Calculated properties

The (100) surface of Au3Cu7 (C2/m) (6.6 Å film) was studied in DFT-HSE06, where its electronic DOS in a window of about ±0.2 eV centered on the Fermi energy equals 0.247 states/eV per atom.

Within SCAN+rVV10, a (10$\bar{1}$0) slab of hexagonal Bi$_2$Ca$_3$Sb (P6$_3$/mcm, No. 193) (14.3 Å thick layer) (remark: doubtful: it includes the strain energy of another functional's geometry) is found to have a specific surface energy of 0.73 J/m^2.

Within DFT-PBEsol, a (100) slab of monoclinic Ba$_2$Cu$_2$O$_3$ (C2/m, No. 12) (12.9 Å thick layer) is found to have an EA of 1.73 eV.

Within MS0, As substituting for P in Cu2PS4 (I-42m) (1 in 8) is found to have an electronic DOS in a window of about ±0.4 eV centered on the Fermi energy of 0.716 states/eV per atom.

Within HISS, a (110) slab of tetragonal HfIr$_2$Sc (P4/mmm, No. 123) (6.6 Å thick layer) is found to have an electronic DOS in a window of about ±0.2 eV centered on the Fermi energy of 0.514 states/eV per atom.

Within rVV10, a neutral Se vacancy (site 4 of 5) in SnPt4Se10 (P-3m1) (45-atom cell) is found to have an electronic DOS in a window of about ±0.4 eV centered on the Fermi energy of 0.301 states/eV per atom.

Within DFT-r2SCAN, a (10$\bar{1}$0) slab of trigonal Al$_2$GaO$_6$Sc (P$\bar{3}$m1, No. 164) (10.9 Å thick layer) is found to have an average nearest-neighbor distance ⟨d$_{NN}$⟩ of 1.873 Å, a slab thickness d between the centres of the outermost atoms of 10.42 Å and a closest atom–atom distance of 1.726 Å.

Within DFT-r2SCAN, a Zr substitutional on Np (Zr$_{\mathrm{Np}}$) in cubic In$_3$Np (Pm$\bar{3}$m, No. 221) (on 1 of 8 sublattice sites) (remark: doubtful) is found to have a substitution energy of -1.45 eV.